| Crystal | Symmetry | System | Method | E_rel (reference: R-3m ordering, 67% unlike pairs) [meV atom⁻¹] |
|---|---|---|---|---|
| NaBe2Zn2P3 | R3m | R3m order with 50% unlike pairs | PET-OMat-S+D3(BJ) (machine-learned potential) | -16.25 |